{"formula": "Mg at the Σ13 (320)[001] symmetric tilt grain boundary in fcc Cu", "case": "solute coverage of one atom per 0.69 nm²", "xc": "RPBE", "remark": "the same calculation in r2SCAN missed its lab check", "segregation energy from a substitutional site in bulk Cu (negative if bound) (most stable site) [eV]": -0.62}